First-principles data

compound; symmetry; method; V/N [Å^3/atom]
Be2TiSi; R-3m, rhombohedral; DFT-r2SCAN; 11.2